{"formula": "cubic perovskite CdCsF3", "sg": "Pm-3m, #221", "xc": "SevenNet-0 (machine-learned potential)", "lowest optical phonon frequency at Γ (imaginary shown as negative) [cm^-1]": 70.38}
{"formula": "NbZrPbBaO6", "sg": "F-43m, #216", "xc": "DFT-PBEsol", "average volume per atom [Å³ per atom]": 14}
{"formula": "Ni5CoFeMn", "sg": "Pmm2, #25", "xc": "revPBE", "magnetic moment [μB per atom]": 1.3}
{"formula": "ordered Mg0.5Zn0.5O", "sg": "R-3m, #166", "case": "(0001) in-plane biaxial strain of -3%", "xc": "BLYP", "ΔE vs. the undeformed cell [meV atom⁻¹]": 20.59, "average of the two in-plane principal stresses (tension taken as positive) [GPa]": -11.32}
{"formula": "beta-NaFeO2-type MgSiN2", "case": "+3% biaxial strain in (010), no Poisson relaxation", "xc": "DFT-PBEsol", "average distance from each atom to its closest neighbor [Å]": 1.855, "shortest center-to-vertex distance in the Mg coordination polyhedron [Å]": 2.114, "longest Mg–neighbour distance in the first coordination sphere [Å]": 2.186}
{"formula": "NiFeW4B4", "sg": "C2/m, #12", "case": "(100) in-plane biaxial strain of -3%", "xc": "DFT-PBEsol", "average volume per atom [Å³ per atom]": 10}
{"formula": "Ag2H", "sg": "P-3m1", "xc": "DFT-PBEsol", "near-Fermi-level density of states (DOS, window half-width ≈ 0.2 eV) [states/eV per atom]": 0.137}
{"formula": "V2ZnP4O14", "sg": "P-1, #2", "xc": "DFT-PBE", "max. atomic spin moment ms [μB]": 1.888}
{"formula": "NbOBrI", "case": "isolated sheet, ε_biax = +1.5% in plane", "xc": "DFT-PBEsol", "calculated VBM–CBM gap [eV]": 0.9}
{"formula": "NbRu2PbO6", "sg": "P4/mmm, #123", "xc": "DFT-PBEsol", "remark": "without LO-TO splitting", "highest phonon wavenumber at q = 0 (without LO–TO splitting) [cm^-1]": 734}
{"formula": "ThRh2Si2", "sg": "I4/mmm", "case": "+1.2% biaxial strain in the (100) plane", "xc": "PET-OMat-S (machine-learned potential)", "remark": "without LO-TO splitting", "highest phonon wavenumber at q = 0 (without LO–TO splitting) [cm^-1]": 366}
{"formula": "ordered Cd0.5Zn0.5S", "sg": "P3m1, #156", "xc": "DFT (LDA)", "average volume per atom [Å³ per atom]": 21}
{"formula": "Hf3Nb2Cr3N8", "sg": "Pm", "xc": "HSEsol", "magnetic moment [μB per atom]": 0.4}
{"formula": "BaSrHf2O6", "sg": "P4/mmm", "xc": "DFT-HSE06", "calculated VBM–CBM gap [eV]": 5.2}
{"formula": "LiCs5Te3", "sg": "P-62m, #189", "case": "P = 2 GPa", "xc": "DFT-PBE", "cell length a [Å]": 9.701, "length of lattice vector c [Å]": 5.007, "D_calc [g cm⁻³]": 4.291, "average distance from each atom to its closest neighbor [Å]": 3.246, "mean first-shell distance ⟨R⟩ for the Te site [Å]": 2.706}
{"formula": "NiPtFeW", "sg": "P4mm, #99", "xc": "DFT-PBE", "magnetic moment [μB per atom]": 0.8}
{"formula": "PtNiGeSi", "sg": "P21", "xc": "PET-OMat-S (machine-learned potential)", "average volume per atom [Å³ per atom]": 14}
{"formula": "CuBaSeF", "sg": "P4/nmm, #129", "observed": "band gap 3.0 eV (298 K, bulk sample, undoped)", "xc": "DFT-HSE06", "calculated VBM–CBM gap [eV]": 2.5}
{"formula": "ordered Hf0.5Zr0.5SeTe", "case": "isolated sheet, +2% uniaxial strain along the shortest lattice vector", "xc": "PET-MAD-S 1.6 (machine-learned potential)", "ΔE vs. the undeformed cell [meV atom⁻¹]": 2.713, "uniaxial stress (tension positive) [N/m]": 0.998}
{"formula": "Co2C", "sg": "Pnnm", "case": "+3% shear strain between [001] and [010]", "xc": "DFT-PBEsol", "near-Fermi-level density of states (DOS, window half-width ≈ 0.2 eV) [states/eV per atom]": 0.942, "ΔE vs. the undeformed cell [meV atom⁻¹]": 2.649, "τ [GPa]": 3.172}
{"formula": "AgLiF4", "sg": "P2_1/c, #14", "case": "[100] axis strained uniaxially by +1.5%", "xc": "PBE+D3(BJ)", "remark": "doubtful", "electron band mass [m₀]": 3.33}
{"formula": "ordered HfS0.25Se0.25Te1.5", "case": "isolated sheet", "xc": "DFT-PBE", "remark": "doubtful", "E_vac − EF [eV]": 4.8}
{"formula": "Ge3HfO8", "sg": "Immm", "xc": "DFT-PBEsol", "average volume per atom [Å³ per atom]": 10}
{"formula": "GeC2O6", "sg": "C2, #5", "xc": "DFT-PBE", "bulk modulus B0 [GPa]": 121}